| Formula | Symmetry | System | Theory | Remark | Result |
|---|---|---|---|---|---|
| Al(C2H5)3Cl(a) → Al(C2H5)3(a) + Cl(a) on Al3Sc(111)-Al/Sc | - | - | RPBE//rev-vdW-DF2 | this method puts whole depositions too far uphill | ΔE of reaction with adsorbates at infinite separation -0.20 eV |
| low-cristobalite SiO2 (101) facet terminated by single silanols at 4.9/nm² | - | Al atom (in C4H10Al; bonded to 2 C, and to 2 O of the surface) of the adsorbed product of the step O-H* + AlEt3 → O-AlEt2* + C2H6, coverage 0.61 per nm² | r2SCAN ΔSCF on r2SCAN+rVV10 geometries | not checked against measurements; the product may have lower forms | Al 2p3/2 core-level shift relative to Al bonded to 3 C in gas-phase AlEt3 -0.25 eV; initial-state part of the Al 2p3/2 shift (relative to Al bonded to 3 C in gaseous AlEt3) 0.31 eV; final-state (screening) part of the Al 2p3/2 shift (relative to Al bonded to 3 C in gaseous AlEt3) -0.56 eV |
| perovskite modification of SrHfO3 | - | (001) film at -3% biaxial strain, space group I4/mcm | r2SCAN+rVV10 | not checked against measurements | theoretical band gap Eg 4.67 eV |
| Mo(cyclo[CCHCHCHCHCH])(C6H6) adsorbed on Si-terminated Mo5Si3(110) | - | - | rev-vdW-DF2 | - | closest Mo(ads)–Si(surf) contact 2.46 Å; shortest Mo(adsorbate)–Mo(surface) bond length 2.85 Å; closest C(ads)–Mo(surf) contact 2.24 Å; maximum Mo–C bond distance in the adsorbate 2.57 Å; largest C-C bond length inside the adsorbate 1.45 Å |
| Si(100)-(2×1), with one H on each dimer atom, carrying the product of MoO2Br2 → MoOBr2(H)* + O* (with what it took from the surface in brackets) | - | reaction MoHOBr2* + H2 → MoH2Br2(OH)*, 1.18 nm² cell, gas at 10 Pa | transition-state theory on r2SCAN+rVV10 | not checked against measurements; a higher saddle may lie on the way; the product can fall back, so it assumes a further step that takes 1 s; with estimated vibrations | log10 of the net rate per site in s⁻¹ at 150 °C, ignoring competing reactions -18.4; log10 of the net rate per site in s⁻¹ at 250 °C, ignoring competing reactions -17.1; log10 of the net rate per site in s⁻¹ at 350 °C, ignoring competing reactions -16.2; log10 of the net rate per site in s⁻¹ at 450 °C, ignoring competing reactions -15.6 |
| formation of H2O and Si(OSiH3)4 from H2O2 and Si(SiH3)(OSiH3)3 in aqueous solution | - | undissociated molecules at 1 mol/L in pure water, no explicit solvent | DLPNO-CCSD(T)/CBS//B3LYP-D4 plus ωB97M-V/SMD solvation | checked against only a few measurements | Gibbs free energy of reaction at 25 °C -555.8 kJ/mol |
| cubic LaAl2 | No. 227 | Al_La-V_La pair | PBEsol | the same calculation in r2SCAN missed its lab check on diffusion in compounds | effective defect formation energy in the stoichiometric compound at 300 °C 2.97 eV |
| amorphous indium gallium zinc oxide with an atomic ratio of In:Ga:Zn = 4:2:3 | - | Zn atom (bonded to 3 O; to 4 O without the defect; 1.92 Å from the defect) at an O vacancy (charge 0; the missing O was bonded to 1 In, 1 Ga and 2 Zn; nearest metals Ga at 1.7 Å, Zn at 1.9 Å, Zn at 2.0 Å, In at 2.9 Å and Ga at 3.2 Å) | LAK on r2SCAN geometries | such values missed their lab check; a learned potential made the glass | ⁶⁷Zn C_Q 27.7 MHz |
| a free-standing (101) film of 5 cation layers cut from tetragonal (P42/nmc) Hf0.5Zr0.5O2 | - | indexed on a 3.6 × 3.6 × 5.2 Å cell, Hf and Zr in alternate planes, at -1.5% biaxial strain, bare | r2SCAN+rVV10 | not checked against measurements; the k-mesh can miss a band edge | ionization energy I at the face with positive polarization charge 7.24 eV; ionisation energy at the polarisation's negative face 7.30 eV; electron affinity (EA) on the face with positive polarisation charge 2.81 eV; electron affinity (EA) on the face with negative polarisation charge 2.87 eV; theoretical band gap Eg (counting any surface states) 4.43 eV |
| Cu2O(100) surface bearing 5.6 bridging OH groups per nm², representing the native oxide of copper | - | reaction Ru(chd)(CO)3 → Ru(chd)(CO)2* + CO (Ru(chd)(CO)3 = tricarbonyl(1,3-cyclohexadiene)ruthenium), 1.43 nm² cell, gas at 10 Pa | transition-state theory on optB88-vdW//r2SCAN+rVV10 | r2SCAN+rVV10 missed its lab check on sticking probabilities | log10 of the net rate per site in s⁻¹ at 150 °C, ignoring competing reactions -6.9; log10 of the net rate per site in s⁻¹ at 250 °C, ignoring competing reactions -5.9; log10 of the net rate per site in s⁻¹ at 350 °C, ignoring competing reactions -5.2; log10 of the net rate per site in s⁻¹ at 450 °C, ignoring competing reactions -4.6 |
| InGaZnO4 with an amorphous structure | - | O atom (bonded to 3 In; 3.23 Å from the defect) at an O vacancy holding one H (charge +1; as H on metal; the missing O was bonded to 1 In, 1 Ga and 1 Zn; nearest metals Ga at 2.0 Å, Zn at 2.0 Å, In at 2.5 Å, Zn at 3.2 Å and In at 3.4 Å) | r2SCAN | not checked against measurements; a learned potential made the glass; without the cell's charged background, about 0.2 eV higher per unit of positive charge; with the core hole its sign may differ | initial-state O 1s core-level binding energy shift relative to the O average in the defect-free film -0.20 eV; defect-induced initial-state shift in the O 1s binding energy of the same atom 0.00 eV |
| Cu substituting for Co at the coincidence interface of Si-terminated CoSi2(111) with N-terminated WC-type TaN(0001) | - | one solute atom per 0.86 nm², matched at 7:12 surface cells, rotated by 10.9°, TaN strained by -2.2% and -2.2% | RPBE | the same calculation in r2SCAN missed its lab check; an idealized interface, with no sites tried inside the TaN; a lower structure may exist; the clean interface may be only metastable; the conductor would break within itself first; the fracture surfaces are metastable | Rice-Wang change in work of separation per solute atom, solute on the TaN fracture surface (negative if embrittling) 1.20 eV |
| gaseous GeCl2(NH2) | - | name: amidodichlorogermanium | ωB97M-V without VV10//ωB97X-D3(BJ) | not checked against measurements | mean static electronic polarisability 10.7 Å³ |
| the reaction O2* → 2 O* on Rh(111) precovered with 1.9 (Cp) per nm² | - | 1.57 nm² cell | RPBE//rev-vdW-DF2 | not checked against measurements | ΔE of reaction with adsorbates at infinite separation -2.37 eV |
| interstitial H in amorphous In-Ga-Zn oxide (In:Ga:Zn = 1:3:6) | - | - | HSE06 (relaxed in HSE06) | a learned potential made the glass; not checked against measurements; the RPA puts such levels lower in energy | (+1/-1) transition level standard deviation over samples (most stable site per charge, only hydride configurations in the -1 state) 0.18 eV |
| an isolated pair of neutral Nb and Mo atoms | - | lowest electronic state found, relative to the separate atoms | scalar-relativistic MP2 | not checked against measurements | interatomic potential at 0.45 Å 3505.8 eV; interatomic potential at 0.5 Å 2515.0 eV; interatomic potential at 0.6 Å 1406.8 eV; interatomic potential at 0.7 Å 841.6 eV; interatomic potential at 0.8 Å 509.0 eV; interatomic potential at 0.9 Å 302.4 eV |
| gaseous SiF2(OiPr) | - | name: difluoro(isopropoxo)silicon | PBE0-D3(BJ)//ωB97X-D3(BJ) | not checked against measurements | ionisation energy (vertical) 9.23 eV; first adiabatic ionization energy 7.66 eV; EA_vert 1.06 eV; adiabatic electron affinity (EA_a) 1.92 eV; vertical detachment energy of the anion 2.84 eV |
| bare (0001) face of ruthenium | - | reaction Ru(C6H6)(chd) → C12H13Ru* + H* (by C-H scission; Ru(C6H6)(chd) = (benzene)(1,3-cyclohexadiene)ruthenium) at a full inhibitor layer of acetylacetone (enol) (bound by Hacac → C5H7O2* + ½ H2; 2.5 per nm²), less one molecule per cell,, 1.57 nm² cell | rev-vdW-DF2//r2SCAN+rVV10 | not checked against measurements; a spectator ligand has slipped on or left its metal; its electronic state is in doubt | reaction energy to the adsorbed products, relative to the separated reactants -0.25 eV |
| the gas-phase dissociative electron attachment e⁻ + In(NH2) → In + NH2⁻ | - | - | CCSD(T)//ωB97X-D3(BJ) | not checked against measurements | thermodynamic energy threshold E_thr at 0 K 2.33 eV |
| wurtzite AlN doped with 50% Sc on the cation sites, with the dopants aligned in continuous columns along the c axis | - | stress-free, Al24Sc24N48 cell | HSE06 | - | longitudinal bulk acoustic wave velocity along the c axis, open circuit 8.03 km s⁻¹ |
| a shorted capacitor of polar (Pca21) Hf0.5Zr0.5O2 (111) between Ru(0001) electrodes | - | 6 cation planes thick, ordered alloy, hcp Ru strained to fit the film, abrupt single-domain model, polarization counted from cubic fluorite, with Si in place of all the outermost cations at its top interface, polarized toward the top interface | PBEsol on r2SCAN+rVV10 geometries | not checked against measurements; the film became distorted at an interface | electric field in the film perpendicular to the interfaces (positive in the polarisation direction) 2.8 MV/cm |
| gas-phase dissociative ionization e⁻ + AlMe(OEt) → Al(OEt) + CH3⁺ + 2 e⁻ | - | - | CCSD(T)//ωB97X-D3(BJ) | not checked against measurements | thermodynamic energy threshold E_thr at 0 K 11.14 eV |
| amorphous gallium-zinc oxide (1:1 Ga:Zn) | - | 36 Zn atoms, defect-free, quenched sample 1 | HSE06 on r2SCAN geometries | such values missed their lab check; a learned potential made the glass | average absolute nuclear quadrupole coupling constant C_Q of ⁶⁷Zn across all sites 20.5 MHz; ⁶⁷Zn QCC C_Q (mean magnitude over the 29 atoms with oxygen coordination number 4) 21.7 MHz; ⁶⁷Zn QCC C_Q (mean magnitude over the 7 atoms with oxygen coordination number 5) 15.6 MHz |
| fcc Al(111)/CsCl-type RhAl(110) interface | - | listed from the bottom up, matched at 13:7 surface cells, strained by up to 1.3%, close-packed rows parallel | r2SCAN | an idealized interface | d⊥ between lower Al and upper RhAl 2.23 Å; shortest Al-Al distance (between the lower Al and the upper RhAl) 2.71 Å; shortest Al–Rh bond across the interface of lower Al and upper RhAl 2.52 Å |